First-principles data

With harmonic transition-state theory on rev-vdW-DF2, we obtain for the loss of one H atom from adsorbed RhH(PF₃)₂ to the Rh(111) surface, leaving Rh(PF₃)₂* and H* (remark: this method missed its lab check on barriers) a log10 of the backward rate constant in s⁻¹ (300 °C, per site at unit coverages) of 12.6.